DFT results

PBE0-D3(BJ)//ωB97X-D3(BJ) gives the gas-phase dissociative electron attachment e⁻ + IrCp(vtms) → Ir(vtms) + Cp⁻ (vtms: vinyltrimethylsilane) (remark: not checked against measurements) a thermochemical onset at 0 K of 2.54 eV.
BEEF-vdW on rev-vdW-DF2 geometries predicts that an ordered monolayer of the silanetriol C11H24O3Si (O-H* + R-Si(OH)3 → O-Si(OH)2R* + H2O, R = undec-10-enyl) on hydroxylated α-Al2O3(0001), with 15.3 bridging OH per nm² (remark: this kind of calculation missed its lab check; the silanes aren't cross-linked) has a more stable of the coverages 3.41 and 5.11 by energy per molecule of 3.41 molecules/nm².
r2SCAN on HSE06 geometries gives Co on Ti's site in anatase TiO2 in I41/amd (charge -1, spin 2, about Cs symmetry, nucleus: O with 2 Ti at 1.92 to 1.93 Å and 1 Co at 1.96 Å, 1.96 Å from the atom with the most spin) (remark: in a test radical the isotropic part was over 25% off the all-electron value) an a_iso(¹⁷O) of -17.2 MHz and an anisotropic ¹⁷O hyperfine coupling constant b (A∥ = a + 2b) of -3.92 MHz.
r2SCAN-D4//ωB97X-D3(BJ) gives the gas-phase ligand-exchange reaction RhCl(PF3)2 + SiH(CH3)3 → RhH(PF3)2 + SiCl(CH3)3 (remark: not checked against measurements) a molar reaction enthalpy ΔrH at T = 298 K of -8.7 kJ mol⁻¹.
PBEsol ΔSCF on r2SCAN+rVV10 geometries predicts that an O atom (bonded to 2 O) of intact adsorbed O3 on clean (110)-oriented GaAs surface (adsorbed at a surface density of 0.74 × 10¹⁴ per cm²) (remark: its lab check passed, but had no case like this; at best metastable, as a reacted form is lower; a bond of the surface opens; less sure, as electrons probably drifted into a level that the hole pulls down) has a binding energy Eb of the oxygen 1s level with respect to the vacuum level of the surface without adsorbates (calibrated to one measured line) of 538.21 eV.
PBEsol on r2SCAN geometries gives an added Ti atom in a-Ni55W45 (relaxed from the largest voids, site-averaged) (remark: the same calculation in r2SCAN missed its lab check; a learned potential made the glass; single hops understate the barrier to diffusion) a single-hop diffusion barrier, easiest hop of 2.64 eV.
r2SCAN on r2SCAN+rVV10 geometries predicts that a surface Cu atom (bonded to H and 9 Cu, and to Si of the adsorbate; 0.2 Å above the adsorbate-free surface's top heavy atom) beside the adsorbed product of the step SiH2* → SiH* + H* (earlier: SiH4 dissociates at its bond to H, then the fragment gives H to the face) on pristine copper (111) substrate (adsorbed at a surface density of 1.14 × 10¹⁴ per cm²) (remark: the product may have lower forms) has a ground-state Bader charge of Cu of 0.12 e and a final-state partial charge on Cu from Bader analysis, including the charge of the core hole of 0.62 e.
GGA-PBEsol predicts that the Ruddlesden-Popper phase Sr4Ti3O10 with 2 K-for-Sr and 2 Ta-for-Ti substitutions per 2 formula units (most stable ordering found, relaxed to zero stress, space group C2, a ≤ b in the undistorted Ruddlesden-Popper cell, single domain at 0 K, clamped lattice) (remark: the same calculation in r2SCAN+rVV10 missed its lab check; the Ruddlesden-Popper cell can't hold tilts that may lower it; a very soft mode makes the permittivity uncertain along one axis; the cell is polar, so this may be a frozen ferroelectric's response) has a mean static dielectric constant ε0 of 142, an εa(0) of 203, a b-axis static k value of 203 and a static εr along c of 20.8.
r2SCAN+rVV10 on rescaled rev-vdW-DF2 geometries gives Si penetration into Nb(110) (θ = 1.6 Si atoms nm⁻², penetration from the preferred surface site to the preferred site 2.15–4.3 Å deep) (remark: not checked against measurements; a lower route may have been missed; the saddle leads to a state with a displaced host atom) an overall energy barrier without zero-point correction of 3.38 eV.
transition-state theory with Eckart tunneling on PW6B95-D3(BJ)//ωB97X-D3(BJ) predicts that the homogeneous gas-phase protolytic reaction between BI(CH3)2 and HI producing BI2CH3 and CH4 (remark: the same calculation in ωB97M-V missed its lab check on rates) has a base-10 logarithm of the limiting high-pressure rate constant k∞ in cm³ molecule⁻¹ s⁻¹ at 100 °C of -26.7, a base-10 logarithm of the limiting high-pressure rate constant k∞ in cm³ molecule⁻¹ s⁻¹ at 200 °C of -24.0, a base-10 logarithm of the limiting high-pressure rate constant k∞ in cm³ molecule⁻¹ s⁻¹ at 300 °C of -22.2 and a base-10 logarithm of the limiting high-pressure rate constant k∞ in cm³ molecule⁻¹ s⁻¹ at 400 °C of -20.9.
HSE predicts that interstitial O near the interface of SiO2 on the polar faces of 4H-SiC (0.6 Å into the amorphous SiO2 from interface 2, the C face, (000-1), of 4H-SiC against SiO2, bonded to 1 C + 2 Si at charge +2, bonded to 2 Si at charge -2) (remark: one site in one model) has a net spin magnetic moment in charge state +1 of 1 μB, a length of the shortest bond formed by the O atom, with C, charge state +1 of 1.297 Å, an IAO partial charge on O (charge state +1) of -0.50 e and a highest Hirshfeld atomic spin density, on C, q = +1 of 0.23 μB.
r²SCAN predicts that a Zn atom (bonded to 5 O; 3.79 Å from the defect) at an O vacancy (charge 0; the missing O was bonded to 2 In and 2 Zn; nearest metals In at 1.5 Å, Zn at 1.8 Å, Zn at 2.2 Å, Ga at 3.0 Å and In at 3.1 Å) in amorphous In-Ga-Zn oxide (In:Ga:Zn = 1:1:4) (remark: such values missed their lab check; a learned potential made the glass) has a C_Q(⁶⁷Zn) of -27.5 MHz and an asymmetry parameter η of the electric field gradient tensor of 0.41.